DFT results

Crystal  Space group  System  Method  Remark  Defect formation energy [eV]
orthorhombic ordered Ge₀.₂Si₀.₈O₂  #22  neutral vacant O site (VO) (site 2 of 3), 30-atom cell, from the pure elements  HSE  doubtful: two programs disagree under PBEsol  5.96
HfFeIn5  Pmmm  neutral Hf-on-Fe antisite, 28-atom cell, from the pure elements  r²SCAN  -  0.46